Calculated properties

CaMg3GeN4 (Cm), Ca vacancy; hybrid DFT (HSE06); transition level above valence band (-1/-2) 1.06 eV; transition level below conduction band (-1/-2) 1.26 eV
normal spinel magnesium orthotitanate, point defect Pr_Mg, in the growth that favours it most; r2SCAN with HSE06 band edges (remark: further charges may be stable); formation energy with Fermi level at valence band top (charge +1) -1.33 eV; formation energy with Fermi level at valence band top (charge 0) 3.88 eV
corundum (alumina), Si_Al–Zn_Al pair; hybrid DFT (HSE06) (remark: some electrons of Si_Al–Zn_Al(-4) may be the host's own; Si_Al–Zn_Al(-4) may not be converged); transition level above valence band (-2/-4) 8.09 eV; transition level below conduction band (-2/-4) 0.01 eV
AgGe2As3(110) surface (Cc), terminated by As over Ag and As; DFT (r2SCAN); work function 4.8 eV
Y6SeO12 (R-3), point defect Ca_Y; hybrid DFT (HSE06); transition level above valence band (+1/-1) 0.97 eV; transition level below conduction band (+1/-1) 2.94 eV
PdGeS3 (C2/m), point defect Cr_Pd; r2SCAN+rVV10 with HSE06 band edges (remark: further charges may be stable); emission width at 300 K (electron capture at charge +1) 0.38 eV
DyPt2Ge2 (P4/nmm), (112) surface, ending in PtGe over Dy2Pt2Ge2; DFT (r2SCAN); surface energy 1.0 J/m2
bismuth tantalate(001) surface (P-1), terminated by O over Bi, O, O, Ta and O, from the bulk band edges; DFT (r2SCAN); electron affinity 2.9 eV
Mg2InPN4 (Pmn2_1), point defect Al_Mg; r2SCAN with HSE06 band edges; transition level above valence band (+1/0) 3.17 eV; transition level below conduction band (+1/0) 0.05 eV
zinc-blende gallium phosphide, C interstitial migration, neutral; hybrid DFT (HSE06); migration barrier (in all three dimensions) 0.92 eV
rhombohedral GST124(10-110) surface, terminated by Te over Sb; r2SCAN+rVV10; surface energy 0.3 J/m2
Hf0.9Ti0.1S3 (P21/m), random alloy; hybrid DFT (HSE06); gaps to the conduction edge at other points (Γ) 1.91 eV; gaps to the conduction edge at other points (zone-boundary point k = (0.5, 0, 0)) 2.25 eV; gaps to the conduction edge at other points (zone-boundary point k = (0.5, 0, −0.5)) 2.30 eV
CoPd3Cu2(100) surface (P4/mmm), terminated by half a plane of Pd over CoCu2; DFT (r2SCAN); surface energy 1.8 J/m2
monoclinic calcium ferrate(IV), (10-1)-oriented surface, terminated by 2 O over O; DFT (r2SCAN); tensile surface stress averaged over directions 1.9 N/m
monoclinic Cu2GeS3 (Cc), N on S's site, site 4a at 0.38 0.08 0.13, in the growth that favours it most; r2SCAN with HSE06 band edges; formation energy with Fermi level at valence band top (charge 0) 2.42 eV; formation energy with Fermi level at valence band top (charge -1) 2.48 eV
InO (I4/mmm), (101) surface, ending in O over In; DFT (r2SCAN); surface energy 0.7 J/m2
TeOF2(100) surface (P2_1), terminated by half a plane of F over Te, from the bulk band edges; hybrid DFT (HSE06); electron affinity 2.7 eV
enargite-type copper thiophosphate, point defect Mg_Cu, site 2a at 0 0.15 0; r2SCAN with HSE06 band edges (remark: further charges may be stable); emission width at 300 K (hole capture at charge -1) 0.38 eV
Sr3P14 (P2_1/c), point defect O_P, site 4e at 0.25 0.0 0.68; hybrid DFT (HSE06) (remark: further charges may be stable); transition level above valence band (+1/-1) 1.71 eV; transition level below conduction band (+1/-1) 0.84 eV; transition level above valence band (-1/-2) 1.92 eV; transition level below conduction band (-1/-2) 0.62 eV; transition level above valence band (-2/-3) 2.19 eV; transition level below conduction band (-2/-3) 0.35 eV
C6H10Cu2N20(010) surface (P2_1/c), terminated by H over NH2; r2SCAN+rVV10; tensile surface stress averaged over directions 0.4 N/m
Y4Ga2O9 (P21/c), Mg on Y's site, site 4e at 0.27 0.1 0.8; r2SCAN with HSE06 band edges; transition level above valence band (0/-1) 1.33 eV; transition level below conduction band (0/-1) 4.00 eV
rock-salt NaBr (Fm-3m), (110) surface, ending in NaBr over NaBr; r2SCAN+rVV10; filled surface states above valence top 0.43 eV; empty surface states below conduction bottom 0.14 eV; tensile surface stress averaged over directions 0.2 N/m
Zn2Sn2AsP3 (C2), small hole polaron; DFT (r2SCAN) (remark: no self-trapped carrier was found); trapping energy 0.00 eV
Sc2RuAg3(001) surface (P4/mmm), terminated by half a plane of Ag over Ag and Sc; DFT (r2SCAN); surface energy 1.1 J/m2